DFT results

Crystal	Space group	Case	Theory	Total spin moment per cell [Bohr magnetons]	Maximum site-projected spin moment [Bohr magnetons]
Y3RuO6 (yttrium ruthenium oxide)	No. 148	neutral Y-on-Ru antisite (Y(Ru)) (site 1 of 2), 40-atom supercell	DFT (r2SCAN)	3.002	1.226